Simulation summary

Within LDA, Te substituting for Se in AlSeAt (space group C2/m) (1 in 12) is found to have a computed widest gap near the Fermi level of 1.003 eV and a computed gap between filled and empty levels of 1.003 eV.
Within HSE06, a (010) slab of Ba<sub>2</sub>Ir<sub>2</sub>BGe<sub>2</sub> (space group C2/m, #12) (4.3 Å film) (remark: doubtful) is found to have a density of states within about 0.2 eV of the Fermi level of 0.206 states/eV per atom.
Within SOGGA, substitutional Cu on the Cd site (site 3 of 4) in Cd<sub>4</sub>HgZnSe<sub>6</sub> (space group P3m1, #156) (1 in 16) (remark: doubtful: the moment doesn't fit the electron count, so bands are partly filled on this k-mesh) is found to have a net spin moment of the cell of 0.559 μB and a largest spin moment on one atom of 0.134 μB.
A neutral C monovacancy in antiperovskite Co<sub>3</sub>AlC (35-atom cell) was studied in r2SCAN, where its density of states within about 0.4 eV of the Fermi level equals 0.550 states/eV per atom, its spin polarisation near the Fermi level equals -4.73 %, its net spin moment of the cell equals 17.29 μB and its largest spin moment on one atom equals 1.008 μB.
Within r²SCAN+SOC, a (100) slab of Sr<sub>2</sub>Cu<sub>2</sub>Zn (space group Immm, #71) (6.3 Å film) is found to have a computed band gap of 0.00 eV.
Ag6SiSO8 (space group I41/amd) was studied in PBE0 (remark: doubtful), where its computed widest gap near the Fermi level equals 1.717 eV.
Substitutional Zn on the Cu site in CuAu-ordered CuAlS<sub>2</sub> (1 in 16) was studied in r2SCAN, where its lattice constant a equals 3.716 Å, its lattice constant c equals 5.331 Å, its mean distance from the doped site to its 4 nearest neighbours equals 2.327 Å and its change in volume per atom equals 0.461 %.
Within PBEsol+D3(BJ), Sr2AgBi (space group Fm-3m) is found to have a bulk modulus of 42 GPa.
A slab model of the (100) surface of TiGeO<sub>4</sub> (about 9 Å thick (on the ordered crystal's own axes), with Sn for the outermost Ti) was studied in PBEsol, where its ionization energy equals 6.52 eV.
Within r2SCAN, a (100) slab of TaCo<sub>2</sub>Al<sub>5</sub> (space group I4/mmm, #139) (7.8 Å film) is found to have a mean distance to the nearest neighbour of 2.455 Å, a distance between the film's outermost nuclei of 5.987 Å and a shortest distance between two atoms of 2.332 Å.
Within HSE06, Y<sub>4</sub>Fe<sub>4</sub>InGa (space group C2/m, #12) is found to have a volume of 19.9 Å³ per atom.
ZrPtPdIn (space group F-43m, #216) was studied in PET-OMAD-S (machine-learned potential), where its formation energy equals -0.80 eV per atom.
Hf<sub>3</sub>SiN (space group Cmcm, #63) was studied in optB88-vdW (remark: doubtful: it includes the strain energy of another functional's geometry), where its formation energy equals -1.31 eV per atom.
Within PET-OMat-S (machine-learned potential), Mg<sub>4</sub>In<sub>5</sub>Ga (space group P4/mmm, #123) is found to have a bulk modulus of 38 GPa.
Within PBEsol, MoRuAl<sub>4</sub> (space group Cmmm, #65) is found to have a formation energy of -0.34 eV per atom.
Within PBEsol, CaNi<sub>2</sub>RuO<sub>6</sub> (space group R3, #146) (remark: doubtful) is found to have a density of states within about 0.4 eV of the Fermi level of 0.584 states/eV per atom, a spin polarisation near the Fermi level of 4.63 % and a largest spin moment on one atom of 1.131 μB.
A neutral Ge monovacancy (site 3 of 4) in Y<sub>4</sub>Ge<sub>7</sub> (space group P2<sub>1</sub>, #4) (44-atom cell) was studied in r2SCAN, where its largest shift of a host atom equals 1.812 Å.
Mg<sub>3</sub>Y<sub>2</sub>Co<sub>2</sub> (space group Cmmm, #65) was studied in PET-OMat-S (machine-learned potential), where its formation energy equals -0.15 eV per atom.
Within PBEsol, neutral Zn on the Pd site (next to 4 Pd, 4 Ti and 6 Zn) in TiPd<sub>2</sub>Zn<sub>3</sub> (space group P4mm, #99) (24-atom cell, from the pure elements) is found to have a formation energy of 1.17 eV.
Substitutional Sn on the Al site in Ti<sub>2</sub>Cu<sub>3</sub>Al (space group P6<sub>3</sub>/mmc, #194) (1 in 6) was studied in r2SCAN, where its density of states within about 0.4 eV of the Fermi level equals 0.599 states/eV per atom, its spin polarisation near the Fermi level equals 11.28 %, its net spin moment of the cell equals 18.04 μB and its largest spin moment on one atom equals 1.220 μB.
A (100) slab of TaVO<sub>5</sub> (space group P4/n, #85) (10.2 Å film) was studied in HSE06 (remark: doubtful: the cell's symmetry or starting geometry may have kept it from a lower structure), where its electron affinity equals 5.45 eV.
Within r²SCAN+rVV10, C substituting for B in TiMoB4 (space group P6/mmm) (1 in 16) is found to have a density of states within about 0.4 eV of the Fermi level of 0.355 states/eV per atom.
Within HSE03, a (010) slab of Mg<sub>2</sub>C<sub>3</sub> (space group C2/m, #12) (9.3 Å film) is found to have an ionization energy of 4.50 eV.
Within r²SCAN+SOC, a neutral Ag vacancy (site 3 of 3) in Ag5Al3 (space group C2/m) (24-atom cell) is found to have a density of states within about 0.4 eV of the Fermi level of 0.252 states/eV per atom.
Substitutional Sc on the In site in Ti<sub>2</sub>InN MAX phase (1 in 8) was studied in r2SCAN, where its lattice constant a equals 3.060 Å, its lattice constant c equals 14.17 Å, its mean distance from the doped site to its 12 nearest neighbours equals 3.045 Å and its change in volume per atom equals 0.457 %.
A slab model of the (110) surface of Ta<sub>8</sub>Zn (about 14 Å thick, with Nb for the outermost Ta) was studied in r2SCAN, where its computed band gap equals 0.00 eV.
Within PBEsol, Co<sub>3</sub>Ga<sub>4</sub> (space group C2/m, #12) is found to have a density of states within about 0.4 eV of the Fermi level of 0.726 states/eV per atom.
Within r²SCAN+D3(BJ), substitutional P on the Te site in WMo<sub>3</sub>Se<sub>6</sub>Te<sub>2</sub> (space group P-6m2, #187) (1 in 6) is found to have a lattice constant a of 3.343 Å, a lattice constant c of 26.44 Å, a mean distance from the doped site to its 3 nearest neighbours of 2.390 Å and a change in volume per atom of -1.394 %.
LaMoCuAl<sub>5</sub> (space group C2, #5) was studied in PBEsol+DMFT, where its largest lasting moment of a d shell in the paramagnet equals 0.198 μB, its largest instantaneous moment of a d shell equals 1.731 μB and its mass enhancement of the quasiparticles equals 1.077.
Within optB88-vdW, substitutional Sb on the Te site (site 2 of 2) in Ta<sub>2</sub>MoSe<sub>4</sub>Te<sub>2</sub> (space group P3m1, #156) (1 in 8) (remark: doubtful: it includes the strain energy of another functional's geometry) is found to have a substitution energy of 1.05 eV.
Mn substituting for Se in trigonal Se (space group P3121) (5.56% Mn) was studied in rVV10, where its computed gap between filled and empty levels equals 0.066 eV.
Within PBEsol, CsLiTeBr<sub>4</sub>Cl<sub>2</sub> (space group C2, #5) is found to have a transverse speed of sound in a polycrystal of 1.130 km/s and an elastic Debye temperature of 114.8 K.